Within r2SCAN+U, BaNi₂F₆ (P3̄1m, No. 162) is found to have a G-modulus of 24 GPa and a modulus of elasticity in tension of 64 GPa. Within r²SCAN, Mg₄AuSn (Pnma, No. 62) is found to have a G-modulus of 21 GPa and a modulus of elasticity in tension of 56 GPa. Within r²SCAN, Sc₃O₂N (Immm, No. 71) is found to have a G-modulus of 138 GPa and a modulus of elasticity in tension of 336 GPa. BaMg3Zn2 (P6/mmm) was studied in r²SCAN, where its G-modulus equals 20 GPa and its modulus of elasticity in tension equals 50 GPa. Sc₃ZnN (Pm3̄m, No. 221) was studied in r²SCAN, where its G-modulus equals 92 GPa and its modulus of elasticity in tension equals 217 GPa. Sc₂RhAl (Fm3̄m, No. 225) was studied in r²SCAN, where its G-modulus equals 43 GPa and its modulus of elasticity in tension equals 114 GPa. Fe₄Zn (I4/m, No. 87) was studied in r²SCAN, where its G-modulus equals 54 GPa and its modulus of elasticity in tension equals 145 GPa. SrMo₂O₄(AsO₄)₂ (P2₁/c, No. 14) was studied in r²SCAN, where its G-modulus equals 33 GPa and its modulus of elasticity in tension equals 84 GPa. Within r2SCAN+rVV10, HfSe5 (Cmcm) is found to have a G-modulus of 15 GPa and a modulus of elasticity in tension of 40 GPa. Within r²SCAN, Sr₆Nb₂O₁₁ (P1, No. 1) is found to have a G-modulus of 49 GPa and a modulus of elasticity in tension of 127 GPa. Nd₅Mg (R32, No. 155) was studied in r2SCAN+rVV10, where its G-modulus equals 18 GPa and its modulus of elasticity in tension equals 46 GPa. Within r2SCAN+U, Sr2GdCu3O7 (Pmmm) is found to have a G-modulus of 57 GPa and a modulus of elasticity in tension of 150 GPa.